Simulation summary

compound  space group  system  method  result
Zn2FeAl3O8  R-3m  (01-12) surface, ending in half a plane of Al2O4 over Zn  r2SCAN+U  Δz of surface Al (positive away from the slab center) -0.13 Å
LaF3  P63/mmc, No. 194  (10-10) facet, a half-occupied layer of F termination above LaF2  DFT-r2SCAN  Δz of surface F (positive away from the slab center) -0.06 Å
Nd5Ga3  I4/mcm, No. 140  (101) facet, a half-occupied layer of Nd termination above Nd and Ga  DFT-r2SCAN  Δz of surface Nd (positive away from the slab center) -0.24 Å
MnCo2Al3  P4/mmm, No. 123  (100) facet, a half-occupied layer of Al termination above MnCo2  DFT-r2SCAN  Δz of surface Al (positive away from the slab center) -0.11 Å
Zn2SnSiAs4  I-42m, No. 121  (110) facet, a half-occupied layer of Zn termination above As  DFT-r2SCAN  Δz of surface Zn (positive away from the slab center) -0.82 Å
ScZn2  P63/mmc, No. 194  (10-11) facet, a half-occupied layer of Zn termination above ScZn  DFT-r2SCAN  Δz of surface Zn (positive away from the slab center) -0.31 Å
LaSe2  P4/nmm, No. 129  (111) facet, La termination above Se  r2SCAN+rVV10  Δz of surface La (positive away from the slab center) -0.20 Å
purple plague (AuAl2)  Fm-3m, No. 225  (111) facet, Al termination above Au  DFT-r2SCAN  Δz of surface Al (positive away from the slab center) -0.14 Å
larnite (Ca2SiO4)  -  (010) facet, a half-occupied layer of Ca2O2 termination above CaO2, Si, 2 O, Si, CaO2 and Ca2O2  DFT-r2SCAN  Δz of surface Ca (positive away from the slab center) -0.22 Å; Δz of surface O (positive away from the slab center) -0.11 Å
Mg2InSbN4  Pmn21, No. 31  (110) facet, InN termination above MgN  DFT-r2SCAN  Δz of surface N (positive away from the slab center) -0.01 Å; Δz of surface In (positive away from the slab center) -0.24 Å
TeF4  P212121, No. 19  (100) facet, F termination above F and TeF  r2SCAN+rVV10  Δz of surface F (positive away from the slab center) 0.08 Å
In3SeS3  I-43m, No. 217  (100) facet, S termination above In3SeS2  DFT-r2SCAN  Δz of surface S (positive away from the slab center) 0.34 Å
LaCrO3  R-3c  (11-20) surface, ending in 2 O over O  r2SCAN+U  Δz of surface O (positive away from the slab center) -0.25 Å
TaTe3  Cmcm, No. 63  (041) facet, Te termination above Te, Ta and Te  r2SCAN+rVV10  Δz of surface Te (positive away from the slab center) -0.17 Å
C6H15NO8  P21, No. 4  (100) facet, H (out of HO) termination above H, O (out of HO) and H  r2SCAN+rVV10  Δz of surface H (positive away from the slab center) -0.49 Å
Y3Ga5  Pnma  (110) surface, ending in Ga over half a plane of Ga, Ga and YGa  DFT-r2SCAN  Δz of surface Ga (positive away from the slab center) 0.02 Å
BaSrVF6  P-31c, No. 163  (10-10) facet, Sr (out of SrVF2) termination above 2 F, VF2 (out of SrVF2) and 2 F  r2SCAN+U  Δz of surface Sr (positive away from the slab center) -0.18 Å
Ho2Cu2In  P4/mbm, No. 127  (100) facet, Ho termination above Cu  DFT-r2SCAN  Δz of surface Ho (positive away from the slab center) -0.16 Å
FeAlSi2  Cmcm, No. 63  (111) facet, Si termination above Al  DFT-r2SCAN  Δz of surface Si (positive away from the slab center) -0.24 Å
SrAg2SnSe2S2  C2  (20-1) surface, ending in half a plane of Sr over S  r2SCAN+rVV10  Δz of surface Sr (positive away from the slab center) -0.62 Å
Fe3GaGe2  P6/mmm  (10-11) surface, ending in half a plane of Fe over Ge  DFT-r2SCAN  Δz of surface Fe (positive away from the slab center) -0.12 Å
Ti6ON2  P-31m, No. 162  (10-10) facet, a half-occupied layer of Ti2O termination above Ti2N  DFT-r2SCAN  Δz of surface Ti (positive away from the slab center) -0.15 Å; Δz of surface O (positive away from the slab center) -0.06 Å
TmOsB4  Pbam  (100) surface, ending in B over B  DFT-r2SCAN  Δz of surface B (positive away from the slab center) -0.20 Å
Gd3NbO7  Cmcm  (011) surface, ending in O over 2 O  DFT-r2SCAN  Δz of surface O (positive away from the slab center) 0.01 Å